DFT results

DFT-PBEsol run on NaAlPo2 (I4/mcm), (101) surface, 5.3 Å film finished: γ_surf = 0.18 J/m^2
EAM (force field) run on Pd₃Ni₂Co₅Fe₂ (C2/m) finished: volume per atom = 12.3 Å³ per atom